Simulation summary

PBEsol predicts that Ti3TaC3 (Cmcm) (+1.6% biaxial strain in the (010) plane) has a calculated E_gap of 0.00 eV.

r2SCAN+rVV10 gives monoclinic ordered Ti5Ta0.5Nb0.5 (C2/m) (biaxially strained by +3.6% in the (001) plane, cell otherwise fixed) a near-Fermi-level density of states (DOS, window half-width ≈ 0.4 eV) of 1.565 states/eV per atom, an energy relative to the unstrained structure of 33.59 meV/atom and an average in-plane stress (σxx + σyy)/2 (tensile > 0) of 8.009 GPa.

HSE06 predicts that tetragonal PuSe2 (plutonium diselenide) (P4/nmm) (biaxially strained by +1.5% in the (001) plane) has a near-Fermi-level density of states (DOS, window half-width ≈ 0.2 eV) of 0.160 states/eV per atom, a spin polarisation near the Fermi level of 17.43 % and a maximum spin magnetic moment on a single atom of 4.773 Bohr magnetons.

PET-MAD-S 1.6 (machine-learned potential) gives ScB3N4 (P-43m) a B0 of 255 GPa.

LDA gives CrB-type niobium monoboride (uniaxial strain ∥ [100]: +2%, transverse dimensions constant) a near-Fermi-level density of states (DOS, window half-width ≈ 0.2 eV) of 0.248 states/eV per atom and an average Fermi velocity of 5.674 10⁵ m/s.

PBEsol+DMFT predicts that tetragonal Fe7Ir (P4/mmm) has a calculated E_gap of 0.00 eV.

MACE-MPA-0 (machine-learned potential) gives triclinic ordered BeAl0.5Ga0.5SiN3 (P1) an average volume per atom of 9.3 Å³/atom.

HSE06 predicts that tetragonal Ba3ScAlO6 (I4mm) has an energy difference ΔE with respect to the Cmcm ordered configuration of 44.84 meV/atom.

r2SCAN gives V3Cr3Sb2 (R32) (at 20 GPa) an average volume per atom of 12.9 Å³/atom.

revM11 gives rhombohedral ordered MgMnS1.5Te0.5 (R3m) a calculated E_gap of 6.97 eV.

HSE03 predicts that Au8InSn2 (C2/m) has an average volume per atom of 19.2 Å³/atom.

rev-vdW-DF2 gives rhombohedral GaSb2Se (R3m) (under +1.8% shear between [0001] and [11-20]) a near-Fermi-level density of states (DOS, window half-width ≈ 0.2 eV) of 0.431 states/eV per atom, an average Fermi velocity of 6.259 10⁵ m/s, an energy relative to the unstrained structure of -0.066 meV/atom and a shearing stress (τ) of 0.022 GPa.

SevenNet-0 (machine-learned potential) gives tetragonal NpNi2Si2 (I4/mmm) (biaxially strained by +1.5% in the (110) plane) an energy relative to the unstrained structure of 3.490 meV/atom and an average in-plane stress (σxx + σyy)/2 (tensile > 0) of 2.525 GPa.

r2SCAN gives trigonal LaScAg2Cd2Sb4 (P3m1) a formation enthalpy of -0.53 eV per atom.

PET-OMat-S (machine-learned potential) gives Ru2PdSi2 (P4/mbm) (remark: without LO-TO splitting) a highest Γ-point phonon frequency of 438 cm-1.

EAM (force field) predicts that tetragonal TaPd6Al (P4/mmm) (uniaxial strain ε = +2% along [001]) has an average volume per atom of 15.5 Å³/atom.

r2SCAN gives LiTiPb2O6 (I4/m) a ρ of 7.928 g/cm^3, a mean NN distance of 2.004 Å, a cell length a of 5.641 Å, a cell parameter along the c axis of 7.441 Å and a Ti-site bond length averaged over the 6 nearest neighbours of 1.958 Å.

BLYP+D3 gives rhombohedral In4Al3P5As2 (R3m) (uniaxial strain ε = +3% along [11-20]) a calculated direct band gap of 0.883 eV.

PBEsol predicts that face-centered cubic titanium has a B0 of 114 GPa. In the lab, Ti (P63/mmc) shows a bulk modulus of 105 GPa (polycrystal, 298 K).

PET-OMat-S (machine-learned potential) gives cubic TbNi4Au (F-43m) an average volume per atom of 14.1 Å³/atom.

optB88-vdW gives orthorhombic Pd5AuCu8 (Amm2) (at 10 gigapascals) a near-Fermi-level density of states (DOS, window half-width ≈ 0.4 eV) of 0.390 states/eV per atom.

PET-OMAD-S (machine-learned potential) gives CdHg5S5Se (P3m1) a Hill shear modulus of 13.84 GPa, a Hill Young's modulus EH of 38.40 GPa, a c11 of 76.16 GPa, a c12 of 51.23 GPa, a c13 of 40.78 GPa and a c33 of 91.77 GPa.

MACE-MPA-0 (machine-learned potential) gives rhombohedral ordered Sn0.5Si0.5O2 (R3m) a maximum zone-centre vibrational frequency of the computational cell of 1107 cm-1.

r2SCAN gives La6FeBi2 (P-62m) a near-Fermi-level density of states (DOS, window half-width ≈ 0.2 eV) of 1.061 states/eV per atom, a spin polarisation near the Fermi level of 23.57 % and a maximum spin magnetic moment on a single atom of 2.770 Bohr magnetons.